First-principles data

Compound & Symmetry & Case & Functional & Result \\
\hline
GaInMgO$_{4}$ & Imma, orthorhombic & Zn$_\text{In}$, 1 out of 4 & r²SCAN & substitution energy E$_{sub}$ 2.1 eV \\
CoLi$_{35}$O$_{36}$ & R$\bar{3}$m, rhombohedral & - & GGA-PBEsol & largest atomic spin magnetic moment 1.713 μB \\
Co2PdAu6 & C2/m & - & GGA-PBEsol & ν (Hill average) 0.392; longitudinal sound velocity v$_{l}$ (polycrystalline) 3.762 km/s; v$_{t}$ (polycrystal) 1.586 km/s; Θ$_{D}$ (elastic) 214.4 K \\
cesium bisulfide & I4/m, tetragonal & (101) facet, film thickness 12.0 Å & HSE & computed electronic band gap 4.1 eV \\